Calculated properties

crystal  space group  theory  electron band mass [mₑ]  experiment
C12H18AgN5O3S  Pmn21, no. 31  r2SCAN+rVV10  5.50  -
Li5Ni4FeO10  C2/m, no. 12  r2SCAN+U  2.00  -
cubic CsSnCl3  Pm-3m  r2SCAN+rVV10  0.33  -
NiAs2O4  P42/mbc, no. 135  r2SCAN+U  1.10  -
Cd4AsTe2I  I-42m, no. 121  r2SCAN+rVV10  0.11  -
Ho3CuSiSe7  P63  r2SCAN  0.76  -
CsLiCdBr4  P21/m, no. 11  r2SCAN+rVV10  0.47  -
ZnCo2Cl6  C2/c  r2SCAN+U+rVV10  43.00  -
C2H7MnO8P  P21/c  r2SCAN+U+rVV10  13.00  -
Sr2MnMoO6  I4/m, no. 87  r2SCAN+U  1.20  -
delta-GaSe  P63mc, no. 186  r2SCAN+rVV10  0.29  GaSe (phase not stated): electron mass = 1.6 m_e (along c, indirect-gap conduction band minimum)
Bi2MgSe4  Fd-3m, no. 227  r2SCAN+rVV10  0.26  -
Ag6InF12  R-3, no. 148  r2SCAN  8.00  -
Ca3Cu2O4I2  I4/mmm, no. 139  r2SCAN+rVV10  1.10  -
Sr10Cu5WMo4O30  C2/m, no. 12  r2SCAN  2.00  -
YAg3Sc2Se6  C2/m, no. 12  r2SCAN  1.20  -
Ge3As4  P-43m, no. 215  r2SCAN  0.30  -
C6H10Cl6N4Sn  P21/c, no. 14  r2SCAN+rVV10  1.40  -
C18H20N2O4S2  P-1, no. 2  r2SCAN+rVV10  3.00  -
LiCuThSe3  Cmcm, no. 63  r2SCAN  1.20  -
K2RaU2O7  I4/mmm, no. 139  r2SCAN+U  4.00  -
MgFeF4  C2/c, no. 15  r2SCAN+U  1.70  -
FrSnAs  P63mc, no. 186  r2SCAN+rVV10  0.21  -
Na3Sc2RuO6  C2/m, no. 12  r2SCAN  18.00  -
Ag2CdSiTe3Se  Cm, no. 8  r2SCAN+rVV10  0.12  -
K4GeO4  P-1, no. 2  r2SCAN  0.47  -
Ho(OH)S  P21/m, no. 11  r2SCAN  1.10  -
TlCr2PaO8  C2/m, no. 12  r2SCAN  3.10  -
NaReO2F4  P-421m  r2SCAN+rVV10  19.00  -
Hf3Ni4Bi2Sb2  I-42m, no. 121  r2SCAN  0.45  -
B2 RbBr  -  r2SCAN+rVV10  0.33  -
PbSO3  P21/m  r2SCAN  0.76  -